Crystal; Symmetry; System; Functional; Remark; Result; observed
ScInAl2N4; C2/m; +1.6% biaxial strain in the (100) plane; GW (G0W0 from r2SCAN); -; calculated Eg 3.2 eV; -
InSe (indium monoselenide); C2/m; +1.5% biaxial strain in the (100) plane; optB88-vdW; doubtful: it relaxed to a cell whose proportions differ from the given one's by over 8%; "total energy per atom referenced to zero strain 1.716 meV atom⁻¹; average in-plane stress (σxx + σyy)/2 (tensile > 0) 0.704 GPa"; -
CrAu2O2; P-3m1; +0.5% biaxial strain in the (0001) plane; WC; doubtful; density of states within about 0.2 eV of the Fermi energy 0.466 states/eV per atom; -
wurtzite AlAs; P63mc; -; r²SCAN; -; enthalpy of formation -0.6 eV/atom; AlAs (F-43m): formation enthalpy -116.32 kJ/mol (298.15 K)
Ni2Ag3; R-3m; -; PET-OMat-S (machine-learned potential); -; "VRH shear modulus G 41.72 GPa; Hill-averaged Young's modulus 112.4 GPa; elastic stiffness coefficient c11 195.9 GPa; elastic stiffness coefficient c12 94.47 GPa; elastic stiffness coefficient c13 79.23 GPa; elastic stiffness coefficient c33 202.9 GPa"; -
Pt3Te4Se2; R3; -; r2SCAN+D3(BJ); -; "D_calc 9.872 g/cm3; mean NN distance 2.621 Å; a 6.832 Å; c lattice constant 15.65 Å; mean interatomic distance between selenium and its 3 nearest neighbouring atoms 2.585 Å; mean interatomic distance between tellurium and its 3 nearest neighbouring atoms 2.669 Å"; -
PdY; Cmcm; on the lattice of YNi; HSE06; doubtful: it relaxed to a cell whose proportions differ from the given one's by over 8%; "density of states within about 0.2 eV of the Fermi energy 0.524 states/eV per atom; average electron speed at the Fermi level 5.545 10⁵ m/s"; -
W3Nb; P42/mmc; -; r2SCAN+SOC; -; density of states within about 0.2 eV of the Fermi energy 0.613 states/eV per atom; -
CuAl5; P-1; -; HSE06; doubtful: it includes the strain energy of another functional's geometry; enthalpy of formation 0.0 eV/atom; -
ordered PbGe0.5Sn0.5; P3m1; -0.8% biaxial strain in the (0001) plane; PET-OMat-S (machine-learned potential); -; V/N 36 Å³/atom; -
Bi2Sb2STe5; R3m; -; rVV10; -; V/N 33 Å³/atom; -
BeZnGe2Bi4; I-4; -; PBEsol; "metallic, and in good metals electrons carry most of the heat; the lattice part leaves out scattering by electrons, so may be too high"; "lowest optical phonon frequency at Γ (imaginary shown as negative) 35.65 1/cm; average lattice thermal conductivity at room temperature 8.497 W/mK; phonon thermal conductivity κph in the plane normal to c at room temperature 8.883 W/mK; c-axis lattice thermal conductivity at room temperature 7.725 W/mK; isotropic average of the lattice thermal conductivity tensor at room temperature in the absence of isotopic disorder 8.584 W/mK"; -